First-principles data

Within r2SCAN + spin-orbit coupling, Fe4Pt (space group I4/m) is found to have an orbital contribution to the Fe magnetic moment with spins oriented along the c axis of 0.064 μ_B, an orbital contribution to the Pt magnetic moment with spins oriented along the c axis of 0.123 μ_B, an iron orbital moment m_orb for S ∥ a of 0.058 μ_B and a platinum orbital moment m_orb for S ∥ a of 0.119 μ_B.
Within r2SCAN + spin-orbit coupling, orthorhombic copper manganese arsenide (space group Pnma) is found to have a magnetic anisotropy energy density of 0.074 MJ/m³ and a MAE of 0.021 meV per magnetic atom.
Within r2SCAN, the 193Ir Mössbauer spectrum of tetragonal SrIr4Ga2Ge4 (space group I-42m) is found to have an Ir Mössbauer ΔE_Q of -2.32 mm/s, an iridium electric field gradient (V_zz) of -14.9 ×10²¹ V/m² and a (V_xx − V_yy)/V_zz at the Ir site of 0.25.
tetragonal TiVPd (space group P4/nmm) was studied in r2SCAN + spin-orbit coupling, where its μ_orb of V (spins ∥ [1 −1 0]) equals -0.011 μ_B.
Ni2IrB (space group Cmcm) was studied in r2SCAN, where its iridium electric field gradient (V_zz) equals 7.76 ×10²¹ V/m² and its (V_xx − V_yy)/V_zz at the Ir site equals 0.16.
Within r2SCAN, tetragonal La2Pd3AuSn4 (space group P-4m2) is found to have a magnitude of the Au quadrupole coupling constant of 89.5 MHz and a frequency of the uppermost Au NQR line of 44.7 MHz.
Within r2SCAN with HSE06 band edges, Cl substituting for O in rhombohedral Ag2Ta4O11 (space group R-3c) (site 36f at 0.03 0.28 0.53, in equilibrium with the phases into which the crystal would decompose) (remark: further charges may be stable) is found to have a defect formation energy at the valence band maximum (q = +1) of -0.40 eV.
Within r2SCAN+U, rhombohedral CuNi2IrO6 (space group R3) is found to have a root-mean-square displacement of Cu along one axis at 298 K of 0.067 angstrom, a root-mean-square displacement of Ni along one axis at 298 K of 0.063 angstrom, a root-mean-square displacement of Ir along one axis at 298 K of 0.052 angstrom and a root-mean-square displacement of O along one axis at 298 K of 0.072 angstrom.